{"compound": "3C-SiC", "space_group": "F-43m", "system": "Ru on Si's site, 3C polytype, charge +1, spin 1/2, about D2d symmetry, nucleus: Si with 4 C at 1.88 to 1.90 Å, 3.12 Å from the atom with the most spin, mean of 8 alike", "method": "PBEsol on HSE06 geometries", "remark": "the isotropic part lacks core polarization", "Fermi-contact hyperfine coupling a for silicon-29 [MHz]": -7.29, "²⁹Si dipolar hyperfine coupling T (A∥ = a_iso + 2T) [MHz]": -1.34}